DFT results

tetragonal Al2NP in #115, (1 0 0) face, 16.0 Å film / DFT (r2SCAN) / E_vac − E_CBM: 3.98 eV
Li4PH in I41/a, (001) surface, 12.1 Å film / DFT-PBEsol / E_vac − E_CBM: 2.10 eV
trigonal Pb3S2Se in #164, (10-10) face, 14.6 Å film / TPSS / E_vac − E_CBM: 3.90 eV
ordered Sn0.5Ge0.5Se0.25S1.75, 2D form / PBE+D3+SOC (remark: doubtful) / E_vac − E_CBM: 5.49 eV
elemental phosphorus (P), 2D form / DFT (LDA) / E_vac − E_CBM: 4.61 eV
Bi3SbTe6, 2D form / DFT-PBE / E_vac − E_CBM: 4.44 eV
alpha-SnO in P4/nmm, sheet, 1 layer / PBE+D3 / E_vac − E_CBM: 2.38 eV [experiment: SnO (P4/nmm): electron affinity 3.8 eV (printed film about 4 nm thick, UPS)]
trigonal ordered In0.5Ga0.5Sb in #156, (11-20) face, 6.8 Å film / PBE+D3 / E_vac − E_CBM: 4.31 eV
Bi6Sb2SeS11, sheet / DFT-PBEsol (remark: doubtful) / E_vac − E_CBM: 5.33 eV
InAlSbBi in R3m, (11-20) surface, 9.2 Å film / hybrid DFT (HSE06) / E_vac − E_CBM: 3.66 eV
rhombohedral ordered WSe0.25S1.75 in #160, 2D form, 1 layer / DFT (LDA) (remark: doubtful) / E_vac − E_CBM: 4.12 eV
AgThPO, (100)-oriented film, about 8 Å thick (on the ordered crystal's own axes), with Zr for the outermost Th / r2SCAN+SOC / E_vac − E_CBM: 3.63 eV
tetragonal tin(IV) sulfide (SnS2) in #122, (1 1 0) face, 9.7 Å film / WC / E_vac − E_CBM: 4.96 eV [experiment: SnS2 (P-3m1): electron affinity 4.24 eV]
orthorhombic ordered Sn0.5Ge0.5O2 in #65, (1 0 0) face, 9.8 Å film / RPBE / E_vac − E_CBM: 7.01 eV
ZnSiPAs in R3m, (11-20) surface, 5.8 Å film / PBE+D3 / E_vac − E_CBM: 4.93 eV
tetragonal Si5C in #119, (1 0 0) face, 3.6 Å film, hydrogen-capped / DFT-PBEsol / E_vac − E_CBM: 3.48 eV